compound	system	functional	remark	initial-state zinc 1s core-electron binding energy minus its mean value in the film without defects [eV]	initial-state ΔBE(Zn 1s) vs. the same atom without the defect [eV]
In-Ga-Zn oxide (amorphous, 5:1:6 metal atomic ratio)	Zn atom (bonded to 5 O; 3.98 Å from the defect) at an O vacancy holding one H (charge +1; as H on metal; the missing O was bonded to 4 Zn; nearest metals Zn at 1.9 Å, Zn at 1.9 Å, Zn at 1.9 Å, Zn at 2.2 Å and Ga at 3.4 Å)	r²SCAN	not checked against measurements; a learned potential made the glass; without the cell's charged background, about 0.2 eV higher per unit of positive charge; with the core hole its sign may differ	-0.40	-0.12
amorphous Ga-Zn-O with Ga:Zn = 1:5	Zn atom (with a share of the trapped electrons; neighbours O at 1.99, 2.15 and 2.15 Å; nearest metal Zn at 2.42 Å; 1.63 Å from the defect) at an O vacancy (charge 0; the missing O was bonded to 1 Ga and 2 Zn; nearest metals Zn at 1.6 Å, Zn at 1.6 Å, Ga at 2.4 Å, Zn at 2.7 Å and Zn at 2.8 Å)	r²SCAN	not checked against measurements; a learned potential made the glass; with the core hole its sign may differ	0.57	0.44
InGaZnO4 (amorphous, low density, 5.24 g/cm³)	Zn atom (bonded to 4 O; 2.74 Å from the defect) at interstitial H (charge +1; as a hydroxyl; nearest metals Zn at 2.4 Å, Zn at 2.4 Å, Zn at 2.7 Å, In at 2.8 Å and Ga at 2.9 Å)	r²SCAN	not checked against measurements; a learned potential made the glass; includes a lasting rearrangement of the glass; without the cell's charged background, about 0.2 eV higher per unit of positive charge; with the core hole its sign may differ	-0.46	-0.38
In-Ga-Zn oxide (amorphous, 1:3:6 metal atomic ratio)	Zn atom (bonded to 5 O; to 4 O without the defect; 2.75 Å from the defect) at interstitial H (charge -1; as a hydroxyl; nearest metals Zn at 2.6 Å, Zn at 2.6 Å, Zn at 2.6 Å, Ga at 2.7 Å and Zn at 2.7 Å)	r²SCAN	not checked against measurements; a learned potential made the glass; metals trap two of the electrons, and in HSE06 such forms are almost never as stable as charge +1; includes a lasting rearrangement of the glass; without the cell's charged background, about 0.2 eV higher per unit of positive charge; with the core hole its sign may differ	-0.07	-0.42